{"compound": "Nb2Mn3Al", "space_group": "P63/mmc", "method": "r2SCAN meta-GGA", "EFM − E_min (minimum over collinear and non-collinear orders) [meV per magnetic atom]": 185}
{"compound": "BaCr2O4 (barium chromium oxide)", "space_group": "Pmmn", "method": "r2SCAN meta-GGA", "EFM − E_min (minimum over collinear and non-collinear orders) [meV per magnetic atom]": 35}